First-principles data

DFT-r2SCAN gives K2SBr6 in Fm-3m a volume of 30.6 Å³ per atom.
DFT-PBEsol gives Li3BrI2 in Imm2 (remark: without LO-TO splitting) a highest zone-center phonon frequency of 336 cm⁻¹.
vdW-DF-cx gives a neutral S vacancy (V_S) (site 2 of 2) in NiAgS4 in P2/c (24-atom supercell, referenced to the pure elements) (remark: doubtful: it includes the strain energy of another functional's geometry) a formation energy of 1.15 eV.
HSE06+D3(BJ) predicts that a substitutional Zr impurity at the Ti site (Zr_Ti) in TiS3 in P21/m (1-in-8 replacement) (remark: doubtful: it includes the strain energy of another functional's geometry) has a substitution energy of -0.99 eV.
DFT-r2SCAN predicts that Sn4MgZnO6 in Pm has a volume of 19.1 Å³ per atom.
DFT-PBEsol predicts that Pb4Sn2S2Te3Se in Cm has a mean distance from Te to its 6 nearest neighbours of 3.180 Å and a mean distance from Se to its 6 nearest neighbours of 3.046 Å.
HISS gives YPSe4 in P-1 (remark: doubtful) a hole mass (harmonic mean over directions) of 1.056 m_e.
rev-vdW-DF2 predicts that a substitutional Ga impurity at the Ge site (Ga_Ge) (site 1 of 3) in La2Pd3AgGe4 in C222 (1-in-12 replacement) (remark: doubtful: it includes the strain energy of another functional's geometry) has a substitution energy of -0.16 eV.
DFT-r2SCAN predicts that a (11-20) slab of GaBNP in P3m1 (4.8 Å thick layer) has an electron affinity of 4.09 eV.
DFT (LDA) predicts that a neutral Ag vacancy (V_Ag) in AgCu2SbTe4 in I-42m (calculated in a cell of 40 atoms) has a density of states within about 0.4 eV of the Fermi level of 0.423 states/eV per atom.
DFT-HSE06 predicts that a (110) slab of ScZrN2 in P4/mmm (9.0 Å thick layer) (remark: doubtful: it includes the strain energy of another functional's geometry) has a surface energy of 1.46 J/m².
DFT-PBEsol gives Ga5N2P2Sb in R3m a shear modulus (Hill average) of 35.41 GPa, a Young's modulus (Hill average) of 93.18 GPa, an elastic constant C11 of 135.9 GPa, an elastic constant C12 of 55.29 GPa, an elastic constant C13 of 51.93 GPa and an elastic constant C33 of 171.0 GPa.
HISS predicts that a (11-20) slab of Al4NP3 in R3m (7.4 Å thick layer) has an electron affinity of 3.81 eV.
DFT-PBEsol predicts that Mg2AgGaSeS3 in Cm has a volume of 22.5 Å³ per atom.
DFT-HSE06 predicts that a (110) slab of SrSiAs2 (about 10 Å thick, orientation given in the ordered crystal's axes, with antimony in place of the outermost arsenic) has a calculated band gap of 1.49 eV.
r2SCAN+rVV10 predicts that As4O2Se3S in Cm (remark: doubtful: it includes the strain energy of another functional's geometry) has an energy of mixing from As2OS2 and As2OSe2 in the C2/m structure of -0.818 meV/atom.